Calculated properties

crystal	system	method	remark	result
bare tungsten(110)	reaction Mo(cht)(CO)3 → Mo(cht)(CO)3* (between the inhibitors; Mo(cht)(CO)3 = tricarbonyl(cycloheptatriene)molybdenum) at a full inhibitor layer of 3-hexyne (bound by hexyne → C6H9* + ½ H2; 3.4 per nm²), less one molecule per cell,, at a gas pressure of 10 Pa, in a 1.48 nm² simulation cell	transition-state theory on r2SCAN+rVV10	not checked against measurements; from a constrained structure, not a true saddle; the top may be a constrained point on the way into the layer; with estimated vibrations	decadic logarithm of the reverse reaction rate constant, k in s⁻¹, at 250 °C -17.4; log10 of the reactive sticking coefficient at 250 °C -2.8
amorphous Al2O3 with 7.2×10¹⁴ OH/cm²	reaction O-H* + SiMe2(NMe2)2 → O-SiMe2(NMe2)* + HNMe2 (SiMe2(NMe2)2 = bis(dimethylamino)dimethylsilane), at a gas pressure of 10 Pa, in a 1.11 nm² simulation cell	transition-state theory on optB88-vdW//r2SCAN+rVV10	r2SCAN+rVV10 missed its lab check on sticking probabilities; one patch of a glass that a learned potential made; the slab has a lower form	decadic logarithm of the reverse reaction rate constant, k in s⁻¹, at 250 °C 3.0